Computed values

formula  space group  case  theory  remark  result
TaNb6P7  R-3m  -  GGA-PBE  -  energy of formation -0.62 eV per atom
zirconium tetrabromide  P2/c  +1.5% isotropic strain within the (001) plane  LDA  doubtful  hole mass (harmonic mean over directions) 0.844 m_e
Ti₂AgCu₃Al₂  Pm  -  PET-OMat-S (machine-learned potential)  -  lowest optical phonon at the zone centre (negative if imaginary) 73.41 cm⁻¹
BaPbTi₂O₆  P4/mmm  cell parameters taken from SrPbTi₂O₆  GGA-PBE  -  calculated smallest direct gap 1.969 eV
In₄PBi₃  Amm2  -  GGA-PBE  doubtful: it includes the strain energy of another functional's geometry  energy of formation 0.10 eV per atom
Ag₂NiSn  Pm  -  LDA  -  density of states within about 0.2 eV of the Fermi level 0.411 states/eV per atom
Li5Mg7Fe4  R3m  -  GGA-PBE  -  volume 17.1 Å³ per atom
RuNi  R-3m  +1.5% biaxial strain in the (0001) plane  PBE+SOC  -  calculated band gap 0.00 eV
KLaTiO₄  P4/nmm  -  r²SCAN  without LO-TO splitting  top optical phonon 881 cm⁻¹
Ni7Au  P4/mmm  -  EAM (force field)  -  shear modulus (Hill average) 67.48 GPa; Young's modulus (Hill average) 178.4 GPa; elastic constant C11 274.0 GPa; elastic constant C12 84.63 GPa; elastic constant C13 141.5 GPa; elastic constant C33 217.1 GPa
NaLuTi₂O₆  Amm2  -  GGA-PBE  -  calculated smallest direct gap 2.943 eV
WMoSe₂Te₂  P6̄m2  -0.5% isotropic strain within the (0001) plane  rev-vdW-DF2  -  lattice constant a 3.395 Å; lattice constant c 13.65 Å; density 8.448 g/cm³; mean distance to the nearest neighbour 2.637 Å; shortest distance from Se to its first shell of neighbours 2.565 Å; longest distance from Se to its first shell of neighbours 2.565 Å